First-principles data

Formula; Space group; Theory; Result
Co3BeSi2P2; R-3m; r2SCAN meta-GGA; "shear modulus 76 GPa; Young's modulus 200 GPa"
Bi3In2O2F11; Pnma; HSE06 hybrid DFT; "calculated least direct gap 3.90 eV; calculated band gap with spin-orbit coupling 3.69 eV"
Pd2AuTl(101) surface; P4/mmm; r2SCAN meta-GGA; work function 4.5 eV
HgS3; C2; r2SCAN+rVV10; calculated band gap 1.3 eV